{"compound": "NaBaP", "space_group": "P-62m", "method": "r²SCAN+rVV10", "static dielectric constant κ": 17.5}
{"compound": "ScSiO2(PO4)", "space_group": "No. 1", "method": "r2SCAN", "static dielectric constant κ": 5.3}